Computed values

Q: What does r2SCAN on HSE06 geometries give for the complex formed by a nitrogen substitutional on oxygen and a silicon substitutional on aluminum in corundum (Al$_{2}$O$_{3}$) (charge +1, spin 1/2, about C1 symmetry, nucleus: O with 4 Al at 1.85 to 2.03 Å, 2.72 Å from the atom with the most spin) (remark: in a test radical the isotropic part was over 25% off the all-electron value)?
A: The isotropic hyperfine parameter a for ¹⁷O is -13.9 MHz and the uniaxial hyperfine constant b of the oxygen-17 nucleus (A∥ = a + 2b) is -7.28 MHz.

Q: What does ωB97X-D3(BJ) give for the transition state of the gas-phase silylation Ir(acac)(CO)2 + Si2Cl6 → Ir(SiCl3)(CO)2 + SiCl3OC(CH3)(CHC(CH3)(O)) (singlet path; acac: acetylacetonate)?
A: The interatomic distance R(Si-O) of the incipient bond is 1.68 Å and the Mayer bond order of the forming Si-O bond is 1.08.